Simulation summary

| compound | space group | method | energy of mixing ΔE_mix (reference states: AgAlGeSe4 and AgAlGeS4, both in space group I-4) [meV/atom] |
|---|---|---|---|
| monoclinic AlAgGeSe2S2 | C2, monoclinic | HSE06 | 3.625 |